DFT results

The reaction GaCl3(g) → GaCl2* + Cl* (dissociative adsorption; GaCl2 goes to the Sb atom and Cl to the Ga atom) at two bonded surface atoms (bare Ga and bare Sb) on adsorbate-free GaSb(110) (1.58 nm² simulation cell) was studied in r2SCAN+rVV10, where its TS distance between the Ga and Sb atoms that become bonded equals 2.56 Å, its TS distance between the Cl and Ga atoms that become bonded equals 2.28 Å, its d(Ga–Cl) at the TS (bond cleaved) equals 3.03 Å and its lower bound on the imaginary frequency of the transition state equals 67 cm-1.